Computed values

aqueous [Ce(SO4)2(OH)(H2O)3]⁻, distorted dodecahedral, singlet, ligand bound by 4 sulfuryl O; ligand, in any protonation state: sulfate
functional: B3LYP-D4/C-PCM with no outer waters
largest harmonic wavenumber: 3828 cm⁻¹

the gas-phase ion-pair formation e⁻ + InMe2(NiPr2) → InMe(NiPr2)⁺ + CH3⁻ + e⁻
functional: PBE0-D3(BJ)//ωB97X-D3(BJ)
remark: not checked against measurements
0 K thermochemical limit for the reaction: 8.18 eV

the reaction CH2CH* → C2H2* + H* on Si-terminated hexagonal MoSi2(10-11)
functional: RPBE//rev-vdW-DF2
remark: the saddle has no imaginary mode on a rigid slab; the barrier may be too low, as DFT didn't follow the whole path
activation energy from the adsorbed reactant: 0.94 eV

hydroxylated (-111) surface of monoclinic HfO2 with 2.3 terminal and 2.3 bridging OH groups per nm², surface O atom (bonded to 3 Hf, and to Si of the adsorbate; 1.3 Å below the adsorbate-free surface's top heavy atom) beside the adsorbed product of the step O-H* + Si(OEt)4 → O-Si(OEt)3* + EtOH, coverage 0.76 per nm²
functional: r2SCAN ΔSCF on r2SCAN+rVV10 geometries
remark: its lab check passed, but had no case like this; the product may have lower forms
BE(O 1s) relative to E_vac of the surface prior to adsorption (single-line experimental calibration): 535.40 eV
O 1s chemical shift referenced to the substrate's own O 1s line: 0.20 eV
initial-state O 1s chemical shift referenced to the substrate signal: -0.17 eV
O 1s final-state shift vs. the substrate line: 0.37 eV

amorphous SiO2 with 4.1 OH per nm², MoCl5 adsorbed on a full inhibitor layer of 2,2,6,6-tetramethyl-3,5-heptanedione (enol) (bound by Hthd + OH* → C11H19O2* + H2O; 1.4 per nm²), less one molecule per cell,, 1.45 nm² cell
functional: transition-state theory on r2SCAN+rVV10
remark: not checked against measurements; one patch of a glass that a learned potential made; the slab has a lower form; with estimated vibrations
Arrhenius activation energy of molecular desorption at 400 °C: 1.21 eV
log₁₀ of the Arrhenius prefactor for desorption of the intact molecule, in s⁻¹, at 400 °C: 17.6
log10(k_des/s⁻¹) for molecular desorption at 250 °C: 5.9
log10(k_des/s⁻¹) for molecular desorption at 400 °C: 8.5
log10(k_des/s⁻¹) for molecular desorption at 550 °C: 10.2

bromellite (BeO), substitutional nitrogen impurity at the oxygen site, charge -1, no free-carrier scattering, 1e20 defects/cm³, averaged over directions
functional: r2SCAN + T-matrix and Boltzmann transport
remark: this method missed its lab check on dopants that give free carriers; the defect's scattering is probably a little low; the change in the bonds probably reaches beyond the atoms calculated
lattice thermal conductivity reduction at 300 K: 16 %
extra thermal resistivity at T = 300 K: 0.53 m K/kW

reaction SiHClI(g) + e⁻ → SiClI⁺(g) + H⁻(g) + e⁻
functional: r2SCAN-D4//ωB97X-D3(BJ)
remark: not checked against measurements
0 K thermochemical limit for the reaction: 10.41 eV

Pt (Fm-3m), isolated 4.07 nm thick (111) slab, 18 atomic layers, 300 K, current along [10-1]
functional: r2SCAN on rescaled PBEsol geometries
remark: not checked against measurements
ballistic-limit G/W: 94.1 G₀/nm
ballistic conductance per unit area: 1.78 ×10¹⁵ S/m²
ballistic conductance per unit area relative to bulk: 0.875
bulk-normalized conductivity (CRTA, same τ as bulk): 0.732